Computed values

formula	symmetry	system	functional	remark	result
SnC7	#215	-	PBEsol	-	bulk modulus 283 GPa
Y6TaO12	#148	-	PBEsol	-	elastic constant C33 279.7 GPa; elastic constant C44 59.13 GPa; Poisson's ratio (Hill average) 0.321
CoPTe	#31	-	PBEsol	-	density of states within about 0.2 eV of the Fermi level 0.248 states/eV per atom; shear modulus (Hill average) 88.99 GPa; Young's modulus (Hill average) 219.6 GPa; Poisson's ratio (Hill average) 0.234; longitudinal speed of sound in a polycrystal 5.933 km/s; transverse speed of sound in a polycrystal 3.496 km/s
Ti2Pt3	#63	-	vdW-DF-cx	-	theoretical band gap 0.00 eV
Hf2AlN	#166	-	r²SCAN	-	density of states within about 0.4 eV of the Fermi level 0.335 states/eV per atom
Mg2MnGaN4	Pmn21	neutral Ga-on-Mn antisite, 32-atom cell	r²SCAN+rVV10	-	net spin moment of the cell 4 μB; largest spin moment on one atom 1.598 μB
Mn5NiS8	#119	cobalt-on-manganese substitution (CoMn) (6-fold site), 1 out of 10	SevenNet-l3i5 (machine-learned potential)	-	substitution energy 0.37 eV
Na2ThF6	#162	(11-20) facet, slab thickness = 5.6 Å	HSE06	-	theoretical smallest direct gap 8.036 eV
HfNbMnCo	#216	(1 1 0) facet, slab thickness = 8.7 Å	r²SCAN	-	work function 4.26 eV
TaMo2Si6	#12	(1 0 0) facet, slab thickness = 11.8 Å	MACE-MPA-0 (machine-learned potential)	-	surface energy 2.42 J/m2
TaTiP2	#7	-	PET-OMat-S (machine-learned potential)	-	transverse speed of sound in a polycrystal 3.413 km/s; elastic Debye temperature 451.5 K
Sr2ZnGeN	#11	(0 1 0) facet, slab thickness = 7.5 Å	optB88-vdW	-	work function 3.09 eV
TiCoAl	#63	-	HSE06	-	density of states within about 0.2 eV of the Fermi level 0.267 states/eV per atom
Ta5Nb3C4	#8	-	optB86b-vdW	-	density of states within about 0.4 eV of the Fermi level 0.359 states/eV per atom
HgZn2Te3	Cc	-	Stillinger-Weber (force field)	-	volume 30.0 Å³/atom
GeSc2Te4	I-4m2	(100) surface, 14.6 Å film	HSEsol	-	theoretical band gap 1.14 eV
CuHf2Bi3	#115	antimony-on-bismuth substitution (SbBi) (8-fold site), 1 out of 12	MS1	doubtful: it includes the strain energy of another functional's geometry	substitution energy -0.64 eV
Zr5Ru	#123	-	HSE06	-	density of states within about 0.4 eV of the Fermi level 0.849 states/eV per atom
CeRuSn	C2/m	(001) surface, 4.8 Å film	HSE06	-	theoretical band gap 0.00 eV
Ba2Ga3Si	#187	(11-20) facet, slab thickness = 8.6 Å	r²SCAN+SOC	-	density of states within about 0.2 eV of the Fermi level 0.529 states/eV per atom
HgInPSe	#160	gallium-on-indium substitution (GaIn), Ga doping level: 25%	PBEsol	-	theoretical gap between filled and empty levels 0.000 eV
Zr5In3	#65	-	PBEsol	-	density of states within about 0.4 eV of the Fermi level 0.940 states/eV per atom; shear modulus (Hill average) 39.40 GPa; Young's modulus (Hill average) 104.7 GPa; Poisson's ratio (Hill average) 0.328
TaW2	#12	(0 0 1) facet, slab thickness = 12.1 Å	r²SCAN	-	work function 3.79 eV
Li4Si2Se5S	#8	-	r²SCAN	-	theoretical band gap 2.67 eV